Calculated properties

La3MnWO6S3 (space group P63/m) by r2SCAN -> formation energy -2.77 eV per atom
Ti4MoMn5 (space group P4/mmm) by r2SCAN -> formation energy -0.07 eV per atom